Simulation summary

Q: What does B3LYP-D4/C-PCM give for the fourth intermediate in the aqueous oxidation of the Si-Si bond of SiF3-SiF3 (a cluster model of silicon) by H2O2 (3 further explicit waters, etchant at 1 mol/L, multistep oxidation; at this point: adduct)?
A: The Si-Si distance (bond to the leaving group) is 2.368 Å.

Task: estimate the B3LYP-D4/C-PCM result for the third transition state in the aqueous cleavage of the Si-Si bond of Si(OH)-Si at a corner of a ten-atom cage cut from silicon and capped with H, as on a (111) face (a cluster model of silicon) by NH2O⁻ (3 further explicit waters, etchant at 1 mol/L, associative path; at this point: H transfer).
Answer: Si-Si distance (bond to the leaving group) 4.126 Å and magnitude of the imaginary frequency 822 cm-1

Q: What does B3LYP-D4/C-PCM give for third transition state, OH⁻(aq) cleavage of Si-Si in SiF3-SiH2OH (cluster model of Si) (3 further explicit waters, etchant at 1 mol/L, associative path; at this point: 3 H transfers)?
A: The Si-Si distance (bond to the leaving group) is 4.897 Å and the magnitude of the imaginary frequency is 813 cm-1.

Q: What does B3LYP-D4/C-PCM give for the second transition state in the aqueous cleavage of the Si-Si bond of SiH2(OH)-SiH3 (a cluster model of silicon) by HF2⁻ with NH4⁺ (3 further explicit waters, etchant at 1 mol/L, its parts already together, associative path; at this point: Si-F forms)?
A: The Si-Si distance (bond to the leaving group) is 2.393 Å, the magnitude of the imaginary frequency is 157 cm-1, the Si-F distance (forming bond) is 2.165 Å and the angle between the forming bond and the bond to the leaving group is 171 degrees.

Task: estimate the B3LYP-D4/C-PCM result for the intermediate in the aqueous cleavage of the Si-Si bond of SiF3-SiH2BH3⁻ (a cluster model of boron-doped silicon) by F⁻ (3 further explicit waters, etchant at 1 mol/L, associative path; at this point: adduct) (remark: continuum solvation is poor at so high a charge).
Answer: Si-Si distance (bond to the leaving group) 2.347 Å

Q: What does B3LYP-D4/C-PCM give for the second transition state in the aqueous oxidation of the Si-Si bond of SiF3-SiH2BH3⁻ (a cluster model of boron-doped silicon) by H2O2 (3 further explicit waters, etchant at 1 mol/L, multistep oxidation; at this point: Si-O forms, Si-Si breaks, O-O breaks and H transfer)?
A: The Si-Si distance (bond to the leaving group) is 2.430 Å and the magnitude of the imaginary frequency is 460 cm-1.

Q: What does B3LYP-D4/C-PCM give for the intermediate in the aqueous oxidation of the Si-Si bond of SiF3-SiH(SiH3)2 (a cluster model of silicon) by peracetic acid (3 further explicit waters, etchant at 1 mol/L, multistep oxidation; at this point: adduct)?
A: The Si-Si distance (bond to the leaving group) is 2.360 Å, the Si-O distance (new bond) is 1.810 Å and the angle between the new bond and the bond to the leaving group is 85 degrees.

Task: estimate the B3LYP-D4/C-PCM result for the second transition state in the aqueous cleavage of the Si-Si bond of SiH(OH)2-SiH3 (a cluster model of silicon) by OH⁻ with N(CH3)4⁺ (3 further explicit waters, etchant at 1 mol/L, its parts already together, associative path; at this point: Si-Si breaks).
Answer: Si-Si distance (bond to the leaving group) 2.949 Å and magnitude of the imaginary frequency 148 cm-1

Q: What does B3LYP-D4/C-PCM give for the second intermediate in the aqueous cleavage of the Si-Si bond of SiF3-Si(SiH3)(GeH3)2 (a cluster model of SiGe) by HF (3 further explicit waters, etchant at 1 mol/L, associative path; at this point: with the bond broken and a new group on the center)?
A: The Si-Si distance (bond to the leaving group) is 4.198 Å.

Q: What does B3LYP-D4/C-PCM give for the transition state in the aqueous cleavage of the Si-Si bond of SiH3-SiH3 (a cluster model of silicon) by water (1 further explicit water, in pure water, direct path with no adduct; at this point: Si-O forms, Si-Si breaks and H transfer)?
A: The Si-Si distance (bond to the leaving group) is 3.004 Å, the magnitude of the imaginary frequency is 195 cm-1, the Si-O distance (forming bond) is 1.754 Å and the angle between the forming bond and the bond to the leaving group is 79 degrees.

Task: estimate the B3LYP-D4/C-PCM result for the third intermediate in the aqueous cleavage of the Si-Si bond of SiF3-SiH3 (a cluster model of silicon) by F⁻ with NH4⁺ (3 further explicit waters, etchant at 1 mol/L, its parts already together, associative path; at this point: with the bond broken and a new group on the center).
Answer: Si-Si distance (bond to the leaving group) 6.039 Å, Si-O distance (new bond) 1.705 Å and angle between the new bond and the bond to the leaving group 9 degrees

Q: What does B3LYP-D4/C-PCM give for the intermediate in the aqueous oxidation of the Si-Si bond of SiH(OSiH3)(SiH3)-SiH3 (a cluster model of silicon's native oxide) by H2O2 with HF (3 further explicit waters, etchant at 1 mol/L, its parts already together, multistep oxidation; at this point: adduct)?
A: The Si-Si distance (bond to the leaving group) is 2.363 Å.